compound & system & method & remark & ⁷¹Ga C_Q [MHz] \\
\hline
amorphous InGaZnO4 of low density (5.24 g/cm³) & Ga atom (bonded to 4 O at 1.83 to 1.92 Å), defect-free, quenched sample 6 & HSE06 on r2SCAN geometries & such values missed their lab check; a learned potential made the glass; the sign means little, as η is near 1 & 13.7 \\